DFT results

formula  case  functional  remark  shortest bond from adsorbate Ni to surface Ni [Å]  shortest bond from adsorbate Ni to surface Al [Å]  shortest bond from adsorbate C to surface Ni [Å]  longest Ni-C bond length within the adsorbate [Å]  longest C-O bond length within the adsorbate [Å]
Ni(CO)4 adsorbed on the mixed aluminum/nickel-terminated (110) face of NiAl already covered with 10.7 hydrogen atoms per square nanometer  supercell area of 0.94 nm²  rev-vdW-DF2  the layer rearranges into a higher form than its reference, and a lower one may exist  2.54  2.60  1.81  2.13  1.17